compound, symmetry, theory, onset of direct absorption at 1 per μm [eV], calculated onset above band gap [eV], onset of direct absorption at 10 per μm [eV], direct absorption at 589 nm [per μm], efficiency of an ideal solar cell 0.5 μm thick by direct absorption [%]
Cd₂GeI₆, R3̄m, r2SCAN+rVV10 shifted to the HSE06 gap, 3.02, 0.35, 3.29, 0.00, 3.8